First-principles data

Crystal, Space group, Method, Softest optical mode frequency at q = 0 (negative if unstable) [cm-1]
Pb2Sn4S3Se3, P2/m, MACE-MPA-0 (machine-learned potential), -81.60
NbP, I41md, WC, 186.3